Calculated properties

## zinc-blende ZnS (space group F-43m)
DFT-r2SCAN results
polycrystalline shear modulus G: 35.8 GPa
Young's modulus (isotropic average): 93.1 GPa
isotropic Poisson's ratio: 0.302
single-crystal elastic constant C11: 107 GPa
single-crystal elastic constant C12: 64.1 GPa
single-crystal elastic constant C13: 64.1 GPa
lab value: shear modulus 32.3 GPa (sphalerite, isotropic polycrystal average), Young's modulus 74.5 GPa (zinc blende), Poisson's ratio 0.29 (sphalerite, CVD material), C11 107.9 GPa (cubic, single crystal, 298 K), C12 62.7 GPa (zinc blende)

## CdI2-type cobaltous bromide
r2SCAN+D4 results
polycrystalline shear modulus G: 12.3 GPa
Young's modulus (isotropic average): 31.4 GPa
isotropic Poisson's ratio: 0.275
single-crystal elastic constant C11: 71.2 GPa
single-crystal elastic constant C12: 26.0 GPa
single-crystal elastic constant C13: 7.6 GPa